[HSE06] (010)-oriented monoclinic Ba₂GeO₂Te₂ surface (space group P2₁/m, no. 11), 12.8 Å thick layer: ionization energy = 5.49 eV
[MACE-MPA-0 (machine-learned potential)] monoclinic Cu₃Ni₈ (space group C2/m, no. 12): Voigt–Reuss–Hill shear modulus = 77.07 GPa, Hill-averaged Young's modulus = 201.9 GPa, Poisson's ratio ν_H in the Hill approximation = 0.310, polycrystalline P-wave velocity = 5.606 km/s, isotropic aggregate V_S = 2.942 km/s, Debye temperature Θ_D from the average sound velocity = 438.0 K